Simulation summary

Y2MnFeO6 (space group P21/c) / r²SCAN+U / net moment 0.0 μB per atom